According to DFT (r2SCAN), Ca$_{3}$RhAg (space group Fmmm) has a Ca 3d PDOS at E$_{F}$ (states/eV/Ca atom) of 0.39, a Rh 4d PDOS at E$_{F}$ (states/eV/Rh atom) of 0.21 and an Ag 4d PDOS at E$_{F}$ (states/eV/Ag atom) of 0.024. According to DFT (r2SCAN), Ag4Au2Ga (space group Cmmm) has an Ag 4d PDOS at E$_{F}$ (states/eV/Ag atom) of 0.046, an Au 5d PDOS at E$_{F}$ (states/eV/Au atom) of 0.084, a Ga 4s PDOS at E$_{F}$ (states/eV/Ga atom) of 0.060 and a Ga 4p PDOS at E$_{F}$ (states/eV/Ga atom) of 0.62. At the DFT (r2SCAN) level, YCoRh$_{2}$C (space group P4/mmm) shows an Y 4d PDOS at E$_{F}$ (states/eV/Y atom) of 0.058, a Co 3d PDOS at E$_{F}$ (states/eV/Co atom) of 0.48, a Rh 4d PDOS at E$_{F}$ (states/eV/Rh atom) of 0.37 and a C 2p PDOS at E$_{F}$ (states/eV/C atom) of 0.12. According to r2SCAN+rVV10, LaYC (space group P3m1) has a La 5d PDOS at E$_{F}$ (states/eV/La atom) of 0.75, a La 4f PDOS at E$_{F}$ (states/eV/La atom) of 0.076, an Y 4d PDOS at E$_{F}$ (states/eV/Y atom) of 0.79 and a C 2p PDOS at E$_{F}$ (states/eV/C atom) of 0.13. According to DFT (r2SCAN), BaAg$_{3}$Al$_{5}$ (space group Cmcm) has a Ba 5d PDOS at E$_{F}$ (states/eV/Ba atom) of 0.49, an Ag 4d PDOS at E$_{F}$ (states/eV/Ag atom) of 0.054 and an Al 3p PDOS at E$_{F}$ (states/eV/Al atom) of 0.32. At the DFT (r2SCAN) level, LaY$_{2}$MgN (space group P4/mmm) shows a La 5d PDOS at E$_{F}$ (states/eV/La atom) of 1.16, a La 4f PDOS at E$_{F}$ (states/eV/La atom) of 0.059, an Y 4d PDOS at E$_{F}$ (states/eV/Y atom) of 0.94 and a N 2p PDOS at E$_{F}$ (states/eV/N atom) of 0.038. According to DFT (r2SCAN), FeRh$_{6}$Pd (space group P4/mmm) has a Fe 3d PDOS at E$_{F}$ (states/eV/Fe atom) of 0.42, a Rh 4d PDOS at E$_{F}$ (states/eV/Rh atom) of 1.36 and a Pd 4d PDOS at E$_{F}$ (states/eV/Pd atom) of 1.21. At the DFT (r2SCAN) level, CrMnP (space group Pnma) shows a Cr 3d PDOS at E$_{F}$ (states/eV/Cr atom) of 0.45, a Mn 3d PDOS at E$_{F}$ (states/eV/Mn atom) of 0.56 and a P 3p PDOS at E$_{F}$ (states/eV/P atom) of 0.086. At the DFT (r2SCAN) level, ScPt3Si2 (space group C2/m) shows a Sc 3d PDOS at E$_{F}$ (states/eV/Sc atom) of 0.62, a Pt 5d PDOS at E$_{F}$ (states/eV/Pt atom) of 0.29 and a Si 3p PDOS at E$_{F}$ (states/eV/Si atom) of 0.33. At the DFT (r2SCAN) level, Sc$_{3}$Rh$_{7}$As$_{4}$ (space group C2/m) shows a Sc 3d PDOS at E$_{F}$ (states/eV/Sc atom) of 0.55, a Rh 4d PDOS at E$_{F}$ (states/eV/Rh atom) of 0.63, an As 4s PDOS at E$_{F}$ (states/eV/As atom) of 0.021 and an As 4p PDOS at E$_{F}$ (states/eV/As atom) of 0.32. According to DFT (r2SCAN), Ti$_{4}$NiSi (space group P4/mcc) has a Ti 3d PDOS at E$_{F}$ (states/eV/Ti atom) of 0.96, a Ni 3d PDOS at E$_{F}$ (states/eV/Ni atom) of 0.30 and a Si 3p PDOS at E$_{F}$ (states/eV/Si atom) of 0.11. According to DFT (r2SCAN), Sc$_{2}$MgAl (space group P4/mmm) has a Sc 3d PDOS at E$_{F}$ (states/eV/Sc atom) of 1.06 and an Al 3p PDOS at E$_{F}$ (states/eV/Al atom) of 0.21. According to DFT (r2SCAN), Pt2ZnIn2 (space group Immm) has a Pt 5d PDOS at E$_{F}$ (states/eV/Pt atom) of 0.21, a Zn 3d PDOS at E$_{F}$ (states/eV/Zn atom) of 0.010, an In 5s PDOS at E$_{F}$ (states/eV/In atom) of 0.090 and an In 5p PDOS at E$_{F}$ (states/eV/In atom) of 0.33. At the DFT (r2SCAN) level, CuPd4Se8 (space group R-3m) shows a Cu 3d PDOS at E$_{F}$ (states/eV/Cu atom) of 0.19, a Pd 4d PDOS at E$_{F}$ (states/eV/Pd atom) of 0.29 and a Se 4p PDOS at E$_{F}$ (states/eV/Se atom) of 0.28. At the DFT (r2SCAN) level, NiRhZnGa (space group Pmmm) shows a Ni 3d PDOS at E$_{F}$ (states/eV/Ni atom) of 0.24, a Rh 4d PDOS at E$_{F}$ (states/eV/Rh atom) of 0.33, a Zn 3d PDOS at E$_{F}$ (states/eV/Zn atom) of 0.008, a Ga 4s PDOS at E$_{F}$ (states/eV/Ga atom) of 0.049 and a Ga 4p PDOS at E$_{F}$ (states/eV/Ga atom) of 0.18. According to DFT (r2SCAN), La$_{2}$Pd$_{6}$AlB (space group R$\bar{3}$m) has a La 5d PDOS at E$_{F}$ (states/eV/La atom) of 0.53, a La 4f PDOS at E$_{F}$ (states/eV/La atom) of 0.050, a Pd 4d PDOS at E$_{F}$ (states/eV/Pd atom) of 0.14, an Al 3p PDOS at E$_{F}$ (states/eV/Al atom) of 0.56 and a B 2p PDOS at E$_{F}$ (states/eV/B atom) of 0.33. At the DFT (r2SCAN) level, MnAu$_{8}$Zn$_{5}$ (space group I$\bar{4}$) shows a Mn 3d PDOS at E$_{F}$ (states/eV/Mn atom) of 0.33, an Au 5d PDOS at E$_{F}$ (states/eV/Au atom) of 0.055 and a Zn 3d PDOS at E$_{F}$ (states/eV/Zn atom) of 0.006. According to DFT (r2SCAN), Mn3PaSe6 (space group R3) has a Mn 3d PDOS at E$_{F}$ (states/eV/Mn atom) of 0.26, a Pa 6d PDOS at E$_{F}$ (states/eV/Pa atom) of 0.12, a Pa 5f PDOS at E$_{F}$ (states/eV/Pa atom) of 0.41 and a Se 4p PDOS at E$_{F}$ (states/eV/Se atom) of 0.39. According to DFT (r2SCAN), Cu$_{3}$Au$_{2}$ (space group C2/m) has a Cu 3d PDOS at E$_{F}$ (states/eV/Cu atom) of 0.10 and an Au 5d PDOS at E$_{F}$ (states/eV/Au atom) of 0.077. At the DFT (r2SCAN) level, TiV2Sn (space group P42/mmc) shows a Ti 3d PDOS at E$_{F}$ (states/eV/Ti atom) of 1.03, a V 3d PDOS at E$_{F}$ (states/eV/V atom) of 0.62, a Sn 5s PDOS at E$_{F}$ (states/eV/Sn atom) of 0.011 and a Sn 5p PDOS at E$_{F}$ (states/eV/Sn atom) of 0.13. According to DFT (r2SCAN), MnAu$_{4}$Zn (space group C2/m) has a Mn 3d PDOS at E$_{F}$ (states/eV/Mn atom) of 0.34, an Au 5d PDOS at E$_{F}$ (states/eV/Au atom) of 0.059 and a Zn 3d PDOS at E$_{F}$ (states/eV/Zn atom) of 0.007. According to DFT (r2SCAN), VAuGa (space group P2$_{1}$/m) has a V 3d PDOS at E$_{F}$ (states/eV/V atom) of 0.42, an Au 5d PDOS at E$_{F}$ (states/eV/Au atom) of 0.061, a Ga 4s PDOS at E$_{F}$ (states/eV/Ga atom) of 0.024 and a Ga 4p PDOS at E$_{F}$ (states/eV/Ga atom) of 0.22. According to DFT (r2SCAN), LiLaTl$_{2}$ (space group Fm$\bar{3}$m) has a La 5d PDOS at E$_{F}$ (states/eV/La atom) of 0.42, a La 4f PDOS at E$_{F}$ (states/eV/La atom) of 0.17, a Tl 6s PDOS at E$_{F}$ (states/eV/Tl atom) of 0.064 and a Tl 6p PDOS at E$_{F}$ (states/eV/Tl atom) of 0.35. At the DFT (r2SCAN) level, HfMn$_{4}$Al$_{8}$ (space group I4/mmm) shows a Hf 5d PDOS at E$_{F}$ (states/eV/Hf atom) of 0.50, a Mn 3d PDOS at E$_{F}$ (states/eV/Mn atom) of 0.89 and an Al 3p PDOS at E$_{F}$ (states/eV/Al atom) of 0.18. At the DFT (r2SCAN) level, AuTa3N (space group #63) shows a Ta 5d PDOS at E$_{F}$ (states/eV/Ta atom) of 0.59, an Au 5d PDOS at E$_{F}$ (states/eV/Au atom) of 0.13 and a N 2p PDOS at E$_{F}$ (states/eV/N atom) of 0.052. According to r2SCAN+rVV10, Y$_{8}$ZnTe$_{4}$S$_{3}$ (space group R$\bar{3}$m) has an Y 4d PDOS at E$_{F}$ (states/eV/Y atom) of 0.86, a Zn 3d PDOS at E$_{F}$ (states/eV/Zn atom) of 0.017, a Te 5s PDOS at E$_{F}$ (states/eV/Te atom) of 0.007, a Te 5p PDOS at E$_{F}$ (states/eV/Te atom) of 0.15 and a S 3p PDOS at E$_{F}$ (states/eV/S atom) of 0.058. At the r2SCAN+rVV10 level, La$_{4}$Zn$_{3}$Bi$_{8}$ (space group I$\bar{4}$2m) shows a La 5d PDOS at E$_{F}$ (states/eV/La atom) of 0.28, a La 4f PDOS at E$_{F}$ (states/eV/La atom) of 0.097, a Zn 3d PDOS at E$_{F}$ (states/eV/Zn atom) of 0.003, a Bi 6s PDOS at E$_{F}$ (states/eV/Bi atom) of 0.021 and a Bi 6p PDOS at E$_{F}$ (states/eV/Bi atom) of 0.19. At the DFT (r2SCAN) level, Y$_{7}$S$_{8}$ (space group Fm$\bar{3}$m) shows an Y 4d PDOS at E$_{F}$ (states/eV/Y atom) of 0.56 and a S 3p PDOS at E$_{F}$ (states/eV/S atom) of 0.060. At the DFT (r2SCAN) level, TcO$_{2}$F (space group Imma) shows a Tc 4d PDOS at E$_{F}$ (states/eV/Tc atom) of 1.11, an O 2p PDOS at E$_{F}$ (states/eV/O atom) of 0.27 and a F 2p PDOS at E$_{F}$ (states/eV/F atom) of 0.069. At the DFT (r2SCAN) level, LaMgNi$_{2}$ (space group Pnma) shows a La 5d PDOS at E$_{F}$ (states/eV/La atom) of 0.68, a La 4f PDOS at E$_{F}$ (states/eV/La atom) of 0.080 and a Ni 3d PDOS at E$_{F}$ (states/eV/Ni atom) of 0.52. At the DFT (r2SCAN) level, Zr$_{2}$ZnAs (space group P2$_{1}$/m) shows a Zr 4d PDOS at E$_{F}$ (states/eV/Zr atom) of 0.77, a Zn 3d PDOS at E$_{F}$ (states/eV/Zn atom) of 0.022, an As 4s PDOS at E$_{F}$ (states/eV/As atom) of 0.006 and an As 4p PDOS at E$_{F}$ (states/eV/As atom) of 0.047. According to DFT (r2SCAN), Ba2SrCa6 (space group C2/m) has a Ba 5d PDOS at E$_{F}$ (states/eV/Ba atom) of 0.96, a Sr 4d PDOS at E$_{F}$ (states/eV/Sr atom) of 0.57 and a Ca 3d PDOS at E$_{F}$ (states/eV/Ca atom) of 0.49.